First-principles data

With r2SCAN, we obtain for the CsCl-type NiAl Σ3 (111)[1-10] symmetric tilt boundary with Mg replacing Ni (solute coverage 7.04 atoms/nm²) (remark: the solute changed the boundary's structure) a minimum Mg-Ni distance of 2.68 Å, a minimum Mg-Al distance of 2.71 Å, a Bader charge of the Mg solute of 1.58 e and an increase in normal expansion over the pure, solute-free grain boundary of 0.58 Å.